formula & space group & case & measured & functional & remark & result \\
\hline
Mg$_{4}$SSe$_{2}$Te & Ama2 & - & - & N12 & - & direction-averaged optical dielectric constant 4.740; photon energy at which the absorption coefficient reaches 10 μm⁻¹ 3.891 eV; reflectance R at λ = 589 nm 17.49 %; n(589 nm) 2.438; extinction coefficient κ (λ = 589 nm) 0.013; n(193 nm) 2.282 \\
PbBi2S4 & R-3m & - & - & AK13 & - & direction-averaged optical dielectric constant 9.741; mean long-wavelength refractive index 3.121 \\
PbCu2O2 & I41/amd & - & - & PBEsol & doubtful & direction-averaged optical dielectric constant 10.01; mean long-wavelength refractive index 3.164 \\
Sr$_{2}$MgCl$_{6}$ & C2/m & - & - & SOGGA & - & direction-averaged optical dielectric constant 3.199; mean long-wavelength refractive index 1.788 \\
LiNbPtZn & F$\bar{4}$3m & - & - & N12 & doubtful & direction-averaged optical dielectric constant 28.35; mean long-wavelength refractive index 5.325 \\
KHgSe & C2/m & - & - & PBEsol & doubtful & direction-averaged optical dielectric constant 7.659; mean long-wavelength refractive index 2.767 \\
CdZn$_{2}$Se$_{3}$ & P3m1 & - & - & PBEsol & doubtful & direction-averaged optical dielectric constant 8.051; mean long-wavelength refractive index 2.837 \\
LiGeBiTe3 & P3m1 & - & - & PBEsol & doubtful & direction-averaged optical dielectric constant 25.35; mean long-wavelength refractive index 5.035 \\
Fr$_{2}$ZrH$_{6}$ & P$\bar{3}$m1 & - & - & PBEsol & doubtful & direction-averaged optical dielectric constant 5.376; mean long-wavelength refractive index 2.319 \\
KCNS & Pbcm & - & refractive index = 1.66 (at 589 nm) & PBEsol & - & direction-averaged optical dielectric constant 2.958; mean long-wavelength refractive index 1.720 \\
K$_{2}$PbHfSe$_{4}$ & P2/m & - & - & PBEsol & doubtful & direction-averaged optical dielectric constant 8.219; mean long-wavelength refractive index 2.867 \\
Tl3AsS3 & R3m & -0.8% biaxial strain in the (0001) plane & - & PBEsol & doubtful & direction-averaged optical dielectric constant 11.56; mean long-wavelength refractive index 3.400 \\
Sr4Bi2Se & I4/mmm & - & - & r²SCAN & doubtful & direction-averaged optical dielectric constant 9.432; mean long-wavelength refractive index 3.071 \\
Rb$_{2}$CdSnTe$_{4}$ & I$\bar{4}$2m & - & - & AK13 & - & direction-averaged optical dielectric constant 5.782; mean long-wavelength refractive index 2.405 \\
TiSiO4 & Pmmm & -3% biaxial strain in the (001) plane, other dimensions held & - & PBEsol & doubtful & direction-averaged optical dielectric constant 5.730; mean long-wavelength refractive index 2.394 \\
Li4Si2S5O & Cm & - & - & PBEsol & doubtful & direction-averaged optical dielectric constant 4.410; mean long-wavelength refractive index 2.100 \\
AlB$_{4}$N$_{5}$ & I$\bar{4}$m2 & - & - & LDA & - & direction-averaged optical dielectric constant 4.709; mean long-wavelength refractive index 2.170; birefringence n$_{∥}$ − n$_{⊥}$ relative to the optic axis 0.003 \\
MgNbFeAl & F-43m & - & - & PBEsol & doubtful & direction-averaged optical dielectric constant 32.00; mean long-wavelength refractive index 5.657 \\
Sc$_{2}$Y$_{2}$GaN$_{5}$ & R$\bar{3}$m & - & - & PBEsol & doubtful & direction-averaged optical dielectric constant 11.40; mean long-wavelength refractive index 3.377 \\
Li$_{3}$N & P6/mmm & +2% equibiaxial strain in (0001) & unstrained Li3N (P6/mmm): refractive index = 2.12 (at 589 nm) & AM05 & doubtful & direction-averaged optical dielectric constant 5.962; mean long-wavelength refractive index 2.442 \\
Cs$_{4}$Pd$_{2}$Te$_{3}$Se & C2/m & Cm ordering, 0% unlike pairs & - & PBEsol & - & direction-averaged optical dielectric constant 7.490; mean long-wavelength refractive index 2.737 \\
GaSeS & P1 & - & - & r²SCAN & doubtful & direction-averaged optical dielectric constant 6.452; mean long-wavelength refractive index 2.540 \\
Pb$_{3}$ZnS$_{4}$ & P$\bar{4}$3m & - & - & HLE16 & - & direction-averaged optical dielectric constant 5.108; mean long-wavelength refractive index 2.260; birefringence n$_{∥}$ − n$_{⊥}$ relative to the optic axis 0.000 \\
Na$_{2}$InH$_{5}$ & P4/mmm & - & - & PBEsol & doubtful & direction-averaged optical dielectric constant 3.889; mean long-wavelength refractive index 1.972 \\